{"compound": "LuNi3Si2", "space_group": "P6/mmm", "system": "+1.5% biaxial strain in the (0001) plane", "method": "r²SCAN", "theoretical E_gap [eV]": 0.00}